Crystal & Symmetry & Case & Functional & Remark & Result \\
\hline
Cu3Mn3S8 & R-3m & - & r2SCAN + spin-orbit coupling & - & magnetic anisotropy constant K -0.053 MJ/m³; anisotropy energy E_ani -0.026 meV per magnetic atom \\
Rb2MnH5 & P4/mmm & at 300 K & DFT (r2SCAN) & - & lattice thermal conductivity along the a axis within a single 100 nm grain 1.7 W m⁻¹ K⁻¹; b-axis κ_ph within one 100 nm crystallite 1.7 W m⁻¹ K⁻¹; phonon thermal conductivity in the c direction inside one 100 nm grain 2.4 W m⁻¹ K⁻¹ \\
Y4RuIr & P2_1/c & - & DFT (r2SCAN) & - & magnitude of e²qQ/h at the Ir site 315 MHz; highest zero-field quadrupole resonance frequency of the Ir nuclei 158 MHz \\
Mg11Pd4Pt9 & Cmmm & - & DFT (r2SCAN) & - & main component V_zz of the EFG tensor at Pd 4.23 ×10²¹ V/m² \\
Hf3Mn2Zn & P4/mmm & - & DFT (r2SCAN) & - & Curie temperature 943 K; T_ord (mean field) 1270 K; Curie–Weiss temperature 1270 K; magnon bandwidth W 562 meV \\
Hf2FeCo2IrAl2 & P-4m2 & Mössbauer hyperfine parameters of 193Ir & DFT (r2SCAN) & - & Mössbauer quadrupole splitting of iridium 0.77 mm/s; main component V_zz of the EFG tensor at Ir 4.66 ×10²¹ V/m²; Ir-site field-gradient asymmetry parameter 0.64 \\
amorphous Ti0.8Y0.2O1.9 on monolayer WSe2 & - & - & DFT (r2SCAN) & a learned potential made the glass; this method failed its lab check & volumetric mass density of the gate dielectric 3.843 g/cc; electronic dielectric constant of the gate insulator 4.634 \\
HgVO3 & P-1 & - & r2SCAN + spin-orbit coupling & - & intrinsic carrier density at 900 K 1.2e+15 cm^-3 \\
BaMgIrAl2 & P4/mmm & - & DFT (r2SCAN) & - & highest zero-field quadrupole resonance frequency of the Ba nuclei 2.27 MHz \\
Sc2In4O9 & P-3c1 & interstitial Sc, in the growth that favours it most & r2SCAN with HSE06 band edges & further charges may be stable & defect formation energy E^f for a mid-gap Fermi level 0.33 eV \\
Zn2TeSe & Cm & - & r2SCAN+rVV10 & - & Zn a-axis RMS displacement at 298 K 0.117 Å; root mean square displacement (RMSD) of Zn along the crystallographic b axis at 298 K 0.120 Å; rms displacement of Zn along c at 298 K 0.119 Å; Te a-axis RMS displacement at 298 K 0.102 Å; root mean square displacement (RMSD) of Te along the crystallographic b axis at 298 K 0.105 Å; rms displacement of Te along c at 298 K 0.102 Å \\
Hf2Fe12P7 & P-6 & - & r2SCAN + spin-orbit coupling & - & magnetic anisotropy constant K 0.28 MJ/m³; anisotropy energy E_ani 0.048 meV per magnetic atom \\
Sr4CoIr3O12 & P-1 & - & r2SCAN+U & - & stiffness matrix element C26 -1.7 GPa \\
Mg3SeS2 & Cc & - & DFT (r2SCAN) & - & refractive index for light polarized at θ = 67° from z and φ = 0° from x 1.984; n (E ∥ b) 1.984; refractive index for light polarized at θ = 23° from z and φ = 180° from x 1.985 \\
Mg2NiO3 & Immm & - & DFT (r2SCAN) & - & Néel temperature T_N 59 K; T_ord (mean field) 252 K; magnon bandwidth W 78 meV; spin-wave velocity v_sw (maximum) 40 km s⁻¹ \\
La2Si2O7(001) [P2_1/c]/PrAlO3(10-11) [R-3c] & - & - & r2SCAN+rVV10 & - & separation work 2.06 J/m^2; interfacial dipole energy 1.78 eV \\